Calculated properties

Task: estimate the ωB97M-V//PBE0-D3(BJ) result for the gas-phase reaction Zr(MeCp)(OiPr)3 → Zr(MeCp)H(OiPr)2 + Me2CO (remark: not checked against measurements).
Answer: reaction enthalpy at 298 K 203.4 kJ/mol, Gibbs energy of reaction at 298 K and 1 bar 150 kJ/mol, Gibbs energy of reaction at 500 K and 1 bar 112 kJ/mol and Gibbs energy of reaction at 700 K and 1 bar 74 kJ/mol

Q: What does r2SCAN give for a Ga atom (bonded to 4 O; 3.77 Å from the defect) at interstitial H (charge +1; as a hydroxyl; nearest metals Zn at 2.3 Å, Zn at 2.3 Å, In at 2.6 Å, In at 2.9 Å and In at 3.0 Å) in amorphous In-Ga-Zn oxide (In:Ga:Zn = 3:1:2) (remark: not checked against measurements; a learned potential made the glass; without the cell's charged background, about 0.2 eV higher per unit of positive charge; with the core hole its sign may differ)?
A: The initial-state Ga 1s binding-energy shift (relative to its element's mean in the defect-free film) is 0.46 eV and the initial-state Ga 1s binding-energy shift (relative to the same atom without the defect) is 0.12 eV.

Q: What does HSE06 give for a single oxygen vacancy flanked by 2 N that substitute for 2 O, near the interface of amorphous SiO2 on amorphous InGaZnO4 (1.3 Å into the amorphous InGaZnO4 from interface 1) (remark: one site in one model)?
A: The net spin moment (charge state +2) is 0.00 μB.

Task: estimate the RPBE//rev-vdW-DF2 result for BF2* → BF* + F* on Ir(211) (remark: not checked against measurements).
Answer: reaction energy (each species adsorbed separately) 0.21 eV

Q: What does r2SCAN give for an interstitial O2 molecule in amorphous In-Ga-Zn oxide (In:Ga:Zn = 1:1:4) (charge 0, as a triplet O2 molecule, with O bonded to no metal, and O bonded to Zn at 2.38 Å) (remark: a learned potential made the glass)?
A: The O-O bond length is 1.230 Å, the highest harmonic wavenumber of the defect's atoms, with the host held is 1380 cm-1 and the mean Bader charge of that O is -0.14 e.

Q: What does LDA give for polar orthorhombic HfO2 containing Zr on 25% of the cation sites in a planar arrangement, adjacent cation planes normal to the b axis being filled in turn (stress-free, Hf24Zr8O64 cell, uniform polarization reversal through the tetragonal structure) (remark: not checked against measurements)?
A: The switching barrier is 67.7 meV per formula unit, the energy of the reversed state relative to the start, with the dopants left in place is -0.1 meV per formula unit and the spontaneous polarization (half the charge switched along c) is 56.8 μC/cm².

Task: estimate the PBEsol result for wurtzite Zn0.67Mg0.33O with uncompensated vacancies on 6.25% of the O sites (stress-free, one quasi-random Zn32Mg16O45 cell) (remark: not checked against measurements).
Answer: electromechanical coupling kt² 10.3 %

Task: estimate the transition-state theory with Eckart tunneling on PW6B95-D3(BJ)//ωB97X-D3(BJ) result for the gas-phase ligand exchange Si(CH3)3(N(CH3)2) + BH3 → SiH(CH3)3 + BH2N(CH3)2 (remark: not checked against measurements; overstated, as the saddle lies below the reactants).
Answer: log10 of the rate constant in cm³ molecule⁻¹ s⁻¹ (100 °C, high-pressure limit) -9.5, log10 of the rate constant in cm³ molecule⁻¹ s⁻¹ (200 °C, high-pressure limit) -10.4, log10 of the rate constant in cm³ molecule⁻¹ s⁻¹ (300 °C, high-pressure limit) -11.1 and log10 of the rate constant in cm³ molecule⁻¹ s⁻¹ (400 °C, high-pressure limit) -11.6